the gas-phase dissociative ionization e⁻ + C6H5F → Ph⁺ + F + 2 e⁻, parent molecule: fluorobenzene; PBE0-D3(BJ)//ωB97X-D3(BJ); thermodynamic energy threshold E_thr at 0 K 13.62 eV
gas-phase dissociative ionization e⁻ + Ge(O)Me2 → Ge(O)Me⁺ + CH3 + 2 e⁻; ωB97M-V//ωB97X-D3(BJ) (remark: not checked against measurements); thermodynamic energy threshold E_thr at 0 K 10.90 eV
gas-phase dissociative ionization e⁻ + RuCp(SiH3)(CO)2 → Ru(SiH3)(CO)2⁺ (rearranged) + Cp + 2 e⁻; B2GP-PLYP-D3(BJ)//ωB97X-D3(BJ) (remark: not checked against measurements); thermodynamic energy threshold E_thr at 0 K 11.94 eV
gas-phase dissociative ionization e⁻ + MoO2Cl(OEt) → MoOCl(OEt) + O⁺ + 2 e⁻; r2SCAN-D4//ωB97X-D3(BJ) (remark: not checked against measurements); thermodynamic energy threshold E_thr at 0 K 20.33 eV
gas-phase ion-pair formation e⁻ + SnCp(OH) → Sn(OH)⁺ + Cp⁻ + e⁻; r2SCAN-D4//ωB97X-D3(BJ) (remark: not checked against measurements); thermodynamic energy threshold E_thr at 0 K 7.71 eV
gas-phase electron-impact dissociative ionization GaH3(C2H4) + e⁻ → C2H4⁺ + GaH3 + 2e⁻; r2SCAN-D4//ωB97X-D3(BJ) (remark: not checked against measurements); thermodynamic energy threshold E_thr at 0 K 10.59 eV
the gas-phase ion-pair formation e⁻ + SiEt(OMe) → Si(OMe)⁺ + C2H5⁻ + e⁻; r2SCAN-D4//ωB97X-D3(BJ) (remark: not checked against measurements); thermodynamic energy threshold E_thr at 0 K 9.50 eV
the gas-phase dissociative electron attachment e⁻ + CF3O → COF2⁻ + F, parent molecule: trifluoromethoxy radical; PBE0-D3(BJ)//ωB97X-D3(BJ) (remark: not checked against measurements); thermodynamic energy threshold E_thr at 0 K 1.05 eV